Simulation summary

## alpha-beryllium oxide, Bi_Be defect
r2SCAN meta-GGA results
Bader charge of the Bi atom in charge state -3: -0.54 e
Bader charge of the Bi atom in charge state -4: -1.14 e
Bader charge of the Bi atom in charge state -5: -1.77 e

## zinc blende aluminum phosphide (F-43m, cubic), Bi_P defect
r2SCAN meta-GGA results
Bader charge of the Bi atom in charge state 0: -1.85 e